Calculated properties

[PBEsol ΔSCF on r2SCAN+rVV10 geometries] amorphous InGaZnO4 with 6.9 OH per nm², surface Ga atom (bonded to 3 O, and to Cl of the adsorbate; 1.3 Å below the adsorbate-free surface's top heavy atom) beside reacted Si2Cl6 (split into Cl5Si2 (on O) and Cl (on Ga)), coverage 0.86 per nm² (remark: its lab check passed, but had no case like this; one small patch, and a learned potential made the glass; the surface is metastable, as it has a lower form; other products may be lower): ΔE_B(Ga 2p3/2) relative to the substrate line = 0.72 eV